DFT results

Crystal & Space group & Functional & Result \\
\hline
Pd6GeBi2 & Immm, #71 & r2SCAN & reflectivity (450 nm) 52 %; reflectivity (550 nm) 57 %; reflectivity (633 nm) 61 %; reflectivity (650 nm) 62 % \\
TlPuBr4 & C2/m, #12 & r²SCAN+rVV10 & V/N 35.8 A^3/atom \\
La2NiPdSb2 & P-6m2, #187 & r2SCAN & average interband contribution to Im(ε) in the 800–2500 nm range 16 \\
CaLaNi10 & Pmmm, #47 & r2SCAN & free-carrier plasma frequency 3.80 eV; r.m.s. Fermi speed 3.25 ×10⁵ m/s; ρ0 × λ 13.0 ×10⁻¹⁶ Ω m²; smallest intraband plasma frequency 3.53 eV; ωp,max 4.14 eV; ρ × λ (best axis) 10.5 ×10⁻¹⁶ Ω m² \\
Nb2Fe3Co & P63/mmc, #194 & r2SCAN & G 80.2 GPa; E 206 GPa; Poisson ratio 0.28; density 8.40 g/cm3; B 159 GPa; universal anisotropy index A^U 0.11 \\
UTaN2 & Pnma, #62 & r2SCAN & nearest-neighbour Ta–N distance 2.15 Å; nearest-neighbour U–N distance 2.36 Å \\
SrCu2Si & R-3m, #166 & r2SCAN & formation enthalpy -0.32 eV atom⁻¹ \\
YMnFe4 & F-43m & r2SCAN & small-sphere absorption in water over the 400–700 nm range 16 μm²/μm³; small-sphere absorption in water over the 700–1350 nm range 4.5 μm²/μm³ \\